Q: What does DFT-r2SCAN give for hexagonal UHg₂ in P6/mmm, hexagonal?
A: The EFG Vzz (Hg) is 19.8 ×10²¹ V/m², the EFG asymmetry (Hg) is 0.07, the absolute value of eQV_zz/h at the mercury nucleus is 185 MHz and the maximum mercury nuclear quadrupole resonance (NQR) frequency is 92.7 MHz.

Task: estimate the r2SCAN with spin–orbit coupling result for trigonal Rb₃Hg₂MnCl₉ in P3̄m1, trigonal.
Answer: Mn orbital moment for magnetization along [−0.23 −0.47 1] 0.003 μ_B and orbital magnetic moment of manganese with spins along the a axis 0.003 μ_B

Task: estimate the r2SCAN+rVV10 result for Ca(111) on KBr(001) (rock salt structure).
Answer: equilibrium interface separation deq 3.39 Å

Q: What does r2SCAN+rVV10 give for tetragonal RbHgI in P4/nmm, tetragonal?
A: The absolute value of eQV_zz/h at the mercury nucleus is 13.8 MHz and the maximum mercury nuclear quadrupole resonance (NQR) frequency is 6.88 MHz.